Calculated properties

[HSEsol] In3Ga2PSb4(11-20) surface (R3m, no. 160), d_slab = 6.6 Å (remark: doubtful: this k-mesh is coarse for a metal): ionisation energy = 5.13 eV
[vdW-DF-cx] Pb3Sn2Se2Te3(11-20) surface (R3m, no. 160), d_slab = 8.8 Å: ionisation energy = 4.64 eV
[HSE] LaVO4 (P4/nbm), (100) surface, 5.7 Å film: ionisation energy = 8.08 eV
[HSEsol] WTiO4 (tungsten titanium oxide) (P21212, no. 18), (100) facet, d_slab = 9.3 Å: ionisation energy = 6.10 eV
[r²SCAN] InGa4PAs4(010) surface (Imm2, no. 44), d_slab = 8.1 Å: ionisation energy = 5.15 eV
[r2SCAN+D4] InGa3P3As (R3m), (11-20) surface, 4.0 Å film: ionisation energy = 5.69 eV
[GGA-PBEsol] CsRbCd2P2 (P-3m1), (11-20) surface, 4.4 Å film: ionisation energy = 2.30 eV
[HSE] magnesium orthosilicate(001) surface (Fddd, no. 70), d_slab = 5.4 Å: ionisation energy = 7.95 eV
[LDA] alpha-cesium perrhenate(001) surface (I41/amd, no. 141), d_slab = 11.0 Å: ionisation energy = 7.58 eV
[GGA-PBEsol] Rb2GeClBr3(100) surface (Immm, no. 71), d_slab = 5.2 Å: ionisation energy = 4.77 eV
[LDA] MgPSe3 (R-3, no. 148), nanosheet, 2 ML: ionisation energy = 6.13 eV
[GGA-PBEsol] MgHgS2 (magnesium mercury sulfide) (Pna21, no. 33), (100) facet, d_slab = 3.5 Å: ionisation energy = 5.82 eV
[SCAN+rVV10] delta-lithium aluminate(110) surface, d_slab = 5.5 Å: ionisation energy = 6.27 eV
[r²SCAN] yttrium orthoaluminate, (010) thin film, ≈11-Å-thick layer with the outermost O substituted by S, indices in the ordered crystal's lattice basis: ionisation energy = 6.54 eV
[HSE] Al2Si2O7, (010) thin film, ≈12-Å-thick layer with the outermost Al substituted by In, indices in the ordered crystal's lattice basis: ionisation energy = 7.12 eV
[HSE] PbAl2ZrO6 (lead aluminum zirconium oxide) (P-3m1, no. 164), (10-10) facet, d_slab = 9.0 Å: ionisation energy = 5.67 eV
[HSE] CdHfF6 (cadmium hafnium fluoride), (001) thin film, film thickness ~8 Å: ionisation energy = 11.49 eV
[r2SCAN+rVV10] Sc2In2GaN5 (scandium indium gallium nitride) (Immm, no. 71), (010) facet, d_slab = 9.1 Å: ionisation energy = 4.31 eV
[LDA] SrCrMn2F8 (strontium chromium manganese fluoride) (Cmmm, no. 65), (010) facet, d_slab = 11.1 Å (remark: not the ground state): ionisation energy = 4.11 eV
[r²SCAN] KPbF2Br (Cmcm), (100) surface, 5.9 Å film: ionisation energy = 6.74 eV
[r2SCAN+rVV10] In2HfSe3 (indium hafnium selenide) (P21/m, no. 11), nanosheet, 2 ML: ionisation energy = 4.19 eV
[HSE03] Mn2SnF6 (P-31m), (11-20) surface, 11.1 Å film: ionisation energy = 6.38 eV
[TASK] PbMn2Br6 (lead manganese bromide) (C2/m, no. 12), nanosheet, 2 ML: ionisation energy = 6.98 eV
[HSE] InAlAsSb (R3m), (11-20) surface, 10.8 Å film: ionisation energy = 5.16 eV